Calculated properties

MgHf6N8 [Fm-3m, no. 225] was studied in r²SCAN, where its shear modulus G equals 189 GPa and its elastic modulus (E) equals 455 GPa. delafossite CuInO2 [R-3m] was studied in r²SCAN+U, where its shear modulus G equals 39 GPa and its elastic modulus (E) equals 106 GPa. Ca2TaN3 [Cmc21, no. 36] was studied in r²SCAN, where its shear modulus G equals 41 GPa and its elastic modulus (E) equals 107 GPa. Within r²SCAN, Al20Si4P15 [Pmma, no. 51] is found to have a shear modulus G of 49 GPa and an elastic modulus (E) of 124 GPa. Within GGA-PBEsol, Zr3B3N [Cmcm, no. 63] is found to have a shear modulus G of 157 GPa and an elastic modulus (E) of 384 GPa. SnAsP [Pbam, no. 55] was studied in r²SCAN+rVV10, where its shear modulus G equals 17 GPa and its elastic modulus (E) equals 43 GPa. ordered In0.5Al1.5Te3 [Pm, no. 6] was studied in r²SCAN, where its shear modulus G equals 15 GPa and its elastic modulus (E) equals 38 GPa. Ca4Bi6O13 [Amm2, no. 38] was studied in r²SCAN, where its shear modulus G equals 29 GPa and its elastic modulus (E) equals 76 GPa. hafnium monoboride [I41/amd, no. 141] was studied in r²SCAN, where its shear modulus G equals 166 GPa and its elastic modulus (E) equals 392 GPa. Within r²SCAN+rVV10, diindium triselenide [C2, no. 5] is found to have a shear modulus G of 16 GPa and an elastic modulus (E) of 40 GPa. Within r²SCAN+rVV10, beryllium dichloride [P42/nmc, no. 137] is found to have a shear modulus G of 18 GPa and an elastic modulus (E) of 44 GPa. Within r²SCAN, Zr4O7(O2) [P1, no. 1] is found to have a shear modulus G of 87 GPa and an elastic modulus (E) of 227 GPa.